{"compound": "In4P3As", "space_group": "#8", "system": "(010) in-plane biaxial strain of +1%, no out-of-plane cell relaxation", "method": "DFT (PBEsol)", "mean distance to the nearest neighbour [Å]": 2.572, "shortest distance from In to its first shell of neighbours [Å]": 2.557, "longest distance from In to its first shell of neighbours [Å]": 2.647}